First-principles data

Q: What does r2SCAN meta-GGA give for Ba1 Ce3 K2 O8 (R3m)?
A: The distance between the nearest cerium and oxygen atoms is 2.20 angstrom, the distance between the nearest barium and oxygen atoms is 2.54 angstrom and the distance between the nearest potassium and oxygen atoms is 2.61 angstrom.

Q: What does r2SCAN meta-GGA give for Co1 Si2 Y2 (C2/m)?
A: The ħω_p is 2.26 eV, the vF,rms is 2.66 ×10⁵ m/s, the interconnect figure of merit ρλ is 29.2 ×10⁻¹⁶ Ω m², the ħω_p,min is 1.89 eV, the maximum plasma frequency is 2.46 eV and the ρλ product along the best axis is 24.0 ×10⁻¹⁶ Ω m².

Task: estimate the r2SCAN meta-GGA result for Al1 Ni9 Ta2 (P4/mmm).
Answer: ΔEf -0.3 eV/atom

Task: estimate the r2SCAN meta-GGA result for Sc1 Ti2 (P-62m).
Answer: ΔEf 0.1 eV/atom

Task: estimate the r2SCAN meta-GGA result for Pt6 Sn1 Y2 (C2/m).
Answer: CIELAB lightness L* 80, CIELAB a* (+ red, − green) -1, CIELAB b* 2 and chroma C* 2

Task: estimate the r2SCAN meta-GGA result for V4CuAuC2 (P-6m2).
Answer: absorptive part of the interband relative permittivity at 0.5 eV 51, absorptive part of the interband relative permittivity at 0.75 eV 39, absorptive part of the interband relative permittivity at 1 eV 49, absorptive part of the interband relative permittivity at 1.25 eV 34, absorptive part of the interband relative permittivity at 1.5 eV 28 and absorptive part of the interband relative permittivity at 2 eV 28

Task: estimate the r2SCAN meta-GGA result for recoil-free γ-ray resonance absorption by iridium-193 in Ir1 Pd1 Rh2 (R-3m).
Answer: Ir Mössbauer shift δ (w.r.t. Ir metal) 0.48 mm/s

Task: estimate the r2SCAN meta-GGA result for Co5 P3 Y1 (Cmcm).
Answer: worst-axis resistivity scaling figure of merit ρ0 × λ 36.5 ×10⁻¹⁶ Ω m² and degree of spin polarization of the current 69 %